Calculated properties

We ran r2SCAN on a disordered solid solution of TeₓSe₁₋ₓO₃ (x = 0.875) [R3̄c, No. 167] and found that its mean nearest-neighbor Te–O bond distance is 1.92 Å and its mean nearest-neighbor Se–O bond distance is 1.82 Å.